Simulation summary

[r2SCAN] Mo-segregated Cu(111)/wz-AlN(000-1) coincidence interface, N-terminated, most stable interstitial site, one solute atom per 0.72 nm², matched at 13:9 surface cells, rotated by 13.9°, AlN strained by -2.2% and -2.2% (remark: not checked against measurements; an idealized interface, with no sites tried inside the AlN; the cell's two interfaces act on each other across the thin layer): ΔE_seg (bulk Cu substitutional reference, negative = exothermic segregation) = -0.76 eV
[r2SCAN] W dopant at the fcc-Cu Σ27[1-10](115) STGB, one solute atom per 1.00 nm² (remark: this method missed its lab check): segregation energy at the most stable site, relative to a substitutional site in bulk Cu (negative = favorable segregation) = -0.42 eV
[RPBE+D4] atomic ruthenium at the coherent boundary between (111)-oriented Cu and two-layer h-BN, one solute atom per 0.66 nm², matched at 1:1 surface cells, rotated by 0°, BN strained by 0.7% and 0.7% (remark: not checked against measurements; an idealized interface, with no sites tried inside the BN): segregation energy at the most stable site, relative to a substitutional site in bulk Cu (negative = favorable segregation) = 0.12 eV
[r2SCAN] Al segregant at the O-terminated Cu(111)/α-Al2O3(0001) coincidence interface, substituting on the most compressed Cu site, one solute atom per 0.72 nm², matched at 13:4 surface cells, rotated by 13.9°, Al2O3 strained by -4.2% and -4.2% (remark: not checked against measurements; an idealized interface, with no sites tried inside the Al2O3; a lower, rearranged form isn't counted; it has slipped into the other material's first layer; the host has moments that may be an artifact): ΔE_seg (bulk Cu substitutional reference, negative = exothermic segregation) = -3.74 eV